crystal  symmetry  method  remark  result
NaGeCl3  P2_1/c  HSE06  -  theoretical least direct gap 4.40 eV; theoretical band gap with spin-orbit coupling 4.29 eV
TiV4S8  P6_3/mmc  HSE06  -  theoretical least direct gap 0.50 eV
BaSr3Bi2O  I4mm  HSE06  -  theoretical least direct gap 1.25 eV; theoretical band gap with spin-orbit coupling 0.67 eV; theoretical least direct gap with spin-orbit coupling 0.67 eV
AuScO3  Cmmm  HSE06  -  theoretical least direct gap 2.44 eV; theoretical band gap with spin-orbit coupling 2.24 eV; theoretical least direct gap with spin-orbit coupling 2.49 eV
LuAP (LuAlO3)  Cmcm  HSE06  -  theoretical least direct gap 5.26 eV; theoretical band gap with spin-orbit coupling 5.20 eV
ZnMnF5  C2/c  HSE06  -  theoretical least direct gap 3.96 eV
CoAs2O6  P-31m  HSE06  -  theoretical least direct gap 4.10 eV
Rb2BaPa2O7  I4/mmm  HSE06  -  theoretical least direct gap 4.98 eV; theoretical band gap with spin-orbit coupling 4.54 eV; theoretical least direct gap with spin-orbit coupling 4.54 eV
Na4CaCl6  Cmcm  HSE06  -  theoretical least direct gap 6.41 eV; theoretical band gap with spin-orbit coupling 6.39 eV
LiAgO2  P4_2/mmc  HSE06  -  theoretical least direct gap 2.84 eV; theoretical band gap with spin-orbit coupling 2.13 eV
C12H2F8N2S4  P2_1/c  HSE06  -  theoretical least direct gap 3.80 eV; theoretical band gap with spin-orbit coupling 3.68 eV
SrPtGeO6  P-31c  r²SCAN  -  theoretical least direct gap 0.23 eV; theoretical band gap with spin-orbit coupling 0.00 eV
Ba2MgCl6  P2_1/c  HSE06  -  theoretical least direct gap 6.99 eV; theoretical band gap with spin-orbit coupling 6.97 eV
indium niobate (InNbO4)  Cmcm  HSE06  -  theoretical least direct gap 5.28 eV; theoretical band gap with spin-orbit coupling 4.91 eV
CsGeH3  Pnma  HSE06  -  theoretical least direct gap 3.41 eV; theoretical band gap with spin-orbit coupling 3.41 eV
La2ScTaO7  Imma  GW (G0W0 from r2SCAN)  -  theoretical least direct gap 5.62 eV; quasiparticle weight at valence top 0.76; quasiparticle weight at conduction bottom 0.80; theoretical band gap with spin-orbit coupling 5.45 eV; theoretical least direct gap with spin-orbit coupling 5.50 eV
ZnAl4O7  C2/c  HSE06  -  theoretical least direct gap 5.85 eV; theoretical band gap with spin-orbit coupling 5.84 eV
K2YGaBr6  R3  HSE06  -  theoretical least direct gap 4.13 eV; theoretical band gap with spin-orbit coupling 4.04 eV
CaRuO4  P-1  HSE06  -  theoretical least direct gap 2.30 eV
CaLa9Cr5Ti5O30  P1  HSE06  -  theoretical least direct gap 1.75 eV
Li4SrCu3F12  Im-3  r2SCAN+U  -  theoretical least direct gap 4.02 eV
GdTbAg2Se4  Cmm2  HSE06  4f levels left out  theoretical least direct gap 1.82 eV
GdCoO3  Pnma  r2SCAN+U  -  theoretical least direct gap 1.80 eV
C8H22N8NiO10  P-1  r2SCAN+rVV10  -  theoretical least direct gap 3.64 eV
Fe(BC4N4)2·2H2O  I-42d  r2SCAN+rVV10  -  theoretical least direct gap 1.28 eV
MnTh2N4  I4/mmm  HSE06  -  theoretical least direct gap 0.79 eV; theoretical band gap with spin-orbit coupling 0.56 eV
NiMo2Re2S8  Imm2  HSE06  -  theoretical least direct gap 1.65 eV; theoretical band gap with spin-orbit coupling 1.57 eV
CsZn2AsH2  Cmcm  HSE06  -  theoretical least direct gap 2.87 eV; theoretical band gap with spin-orbit coupling 2.70 eV
ErSCl  Pmmn  HSE06  4f levels left out  theoretical least direct gap 3.86 eV
SrFeF4  I4/mcm  HSE06  -  theoretical least direct gap 4.41 eV
C9H7IN2O  P-1  r2SCAN+rVV10  -  theoretical least direct gap 3.05 eV; theoretical band gap with spin-orbit coupling 2.96 eV
Tl2In2SnCl6  C2/m  HSE06  -  theoretical least direct gap 2.61 eV; theoretical band gap with spin-orbit coupling 2.53 eV; theoretical least direct gap with spin-orbit coupling 2.53 eV